O interstitial near the amorphous HfO₂/amorphous In₂O₃ interface, 5.0 Å into the amorphous In2O3 from interface 2, bonded to 2 In + 1 O at charge +2, bonded to 3 In at charge -2 | HISS (remark: one site in one model; the glass itself may hold the carrier; includes a wider rearrangement of the stack; the defect moves or rebonds away from this site; not converged with the cell's size; the same calculation in HSE06 missed its lab check) | defect level (0/-2) above E_V of a-In₂O₃ 2.52 eV